Q: What does r2SCAN+rVV10 give for the (10-14) surface of PbSnTe2 in R-3m?
A: The γ_surf is 0.3 J m-2.

Task: estimate the r2SCAN meta-GGA result for the (1 0 1) surface of CaZn12 intermetallic in I4/mmm.
Answer: γ_surf 0.9 J m-2

Task: estimate the DFT-LDA result for the (211) surface of PbGe7 in P-43m.
Answer: γ_surf 0.9 J m-2

When MgAl2O4 (spinel, Fd-3m) is measured, the mean surface energy is 1.8 J/m² (surface enthalpy, derived indirectly, oxide melt solution calorimetry).
Q: What does r2SCAN meta-GGA give for the (1 0 0) surface of MgAl2O4 spinel?
A: The γ_surf is 1.4 J m-2.

Task: estimate the r2SCAN+rVV10 result for the (1 0 3) surface of YZnAsO in P4/nmm (remark: may be polar).
Answer: γ_surf 1.1 J m-2

Q: What does r2SCAN+rVV10 give for the (10-1) surface of Hg8Zn3ReTe12 in P1?
A: The γ_surf is 0.3 J m-2.

Q: What does r2SCAN meta-GGA give for the (0 0 1) surface of titanium indium nitride Ti4InN in C2/m?
A: The γ_surf is 1.9 J m-2.

Q: What does r2SCAN meta-GGA give for the (11-20) surface of rhodium aluminum germanide Rh2AlGe2 in P-3m1?
A: The γ_surf is 1.2 J m-2.

Q: What does r2SCAN meta-GGA give for the (2 1 0) surface of Mn2VGa intermetallic in Fm-3m?
A: The γ_surf is 1.9 J m-2.

Q: What does r2SCAN meta-GGA give for the (1 3 0) surface of strontium hafnium nitride SrHf4N6 in Cmcm?
A: The γ_surf is 1.4 J m-2.

Q: What does r2SCAN meta-GGA give for the (1 0 0) surface of strontium indium aluminum telluride SrInAlTe4 in I222?
A: The γ_surf is 0.2 J m-2.

Q: What does r2SCAN meta-GGA give for the (32-51) surface of Ta6Nb intermetallic in R-3?
A: The γ_surf is 2.8 J m-2.

Task: estimate the r2SCAN meta-GGA result for the (1 2 0) surface of strontium magnesium gallium nitride SrMg2Ga2N4 in P4/m (remark: may be polar).
Answer: γ_surf 1.4 J m-2

Task: estimate the r2SCAN meta-GGA result for the (3 1 1) surface of BaAg2Au3 intermetallic in Cmcm.
Answer: γ_surf 0.7 J m-2

Q: What does r2SCAN meta-GGA give for the (100) surface of Cu16Cd7MnSi8S32 in Cm?
A: The γ_surf is 0.2 J m-2.

Task: estimate the r2SCAN meta-GGA result for the (2 -1 0) surface of lutetium hafnium oxide Lu4Hf3O12 in P-1.
Answer: γ_surf 1.2 J m-2